Simulation summary

Crystal	Symmetry	System	Functional	Remark	ΔHf [eV/atom]	experiment
Al5Co2	No. 194	-	AM05	doubtful: it includes the strain energy of another functional's geometry	-0.5	formation enthalpy -70 kcal/mol, or -0.434 eV/atom (hexagonal)
AlAuCaSr	No. 38	-	MS-PBEl	doubtful: it includes the strain energy of another functional's geometry	-0.5	-
WMoNbSSe5	No. 8	-	PET-OMAD-S (machine-learned potential)	doubtful: it includes the strain energy of another functional's geometry	-0.8	-
Sr4SnSiO8	F222	-	mBEEF	-	-2.9	-
Fe2Nb2Sc2Si3Ge	No. 8	-	DFT-PBEsol	-	-0.7	-
CuNi3Fe2	No. 123	-	DFT-HSE06	doubtful: it includes the strain energy of another functional's geometry	-0.1	-
Bi2Au6In3Sb	No. 8	-	DFT-PBEsol	-	-0.1	-
SnSi4C3Ge2	No. 44	two-dimensional crystal, 1 monolayer	rev-vdW-DF2	-	0.2	-
Ru4Cu4V	No. 139	-	DFT-HSE06	doubtful: it includes the strain energy of another functional's geometry	0.2	-
Mg2TeCl2	No. 166	-	r²SCAN+rVV10	-	-1.6	-
K5H3F2	No. 12	-	PBEsol+D3	-	-1.4	-
Sn2FeBa3O9	No. 164	-	DFT-PBEsol	-	-2.2	-
LaMgNO	No. 29	-	r²SCAN+D3(BJ)-ATM	-	-2.2	-
Cs2As3	No. 69	-	DFT-r2SCAN	-	-0.6	-
ordered Sn0.5Si0.5O2	No. 65	-	DFT-r2SCAN	-	-2.3	-
TiTa5Pt2	P-4m2	-	AM05	-	-0.5	-
Sn2Ca2Ba2As3P	No. 8	-	DFT-HSE06	-	-1.0	-
ordered Ba0.8Ca0.2Te	No. 166	-	DFT-HSE06	-	-2.0	-
In2Cu2Sn	C2/c	-	DFT-HSE06	doubtful: it includes the strain energy of another functional's geometry	0.0	-
AlZr4N2	No. 63	-	DFT (LDA)	doubtful: it includes the strain energy of another functional's geometry	-1.4	-
SnLiRbCl6	No. 149	-	DFT-PBEsol	-	-1.5	-
Sc2Ru6B	Fm-3m	-	LAK	doubtful: it includes the strain energy of another functional's geometry	-0.3	-
ordered AlP0.4Sb0.6	No. 44	-	r²SCAN+SOC	doubtful: it includes the strain energy of another functional's geometry	-0.4	-
ordered In0.75Ga0.25Te	-	two-dimensional crystal	DFT-PBEsol	-	-0.3	-
Zr12C6As2PSe3	No. 189	-	DFT-PBEsol	-	-1.2	-
ordered Mg0.5Zn0.5Te	No. 62	-	DFT-PBEsol	-	-0.5	-
ReMoS4	No. 8	two-dimensional crystal, 1 monolayer	PET-OMAD-S (machine-learned potential)	doubtful: it includes the strain energy of another functional's geometry	-0.7	-
Ba2CN2Br2	No. 12	-	DFT (LDA)	doubtful: it includes the strain energy of another functional's geometry	-1.7	-
MgCa2Sr2	No. 139	-	r²SCAN+SOC	-	0.0	-
Fe2Pd2Ni3Pt3	P1	-	DFT-r2SCAN	-	-0.2	-
BaHBr2	No. 6	-	DFT-PBEsol	-	-1.8	-
BiSnIn	No. 107	-	r²SCAN+SOC	doubtful: it includes the strain energy of another functional's geometry	0.2	-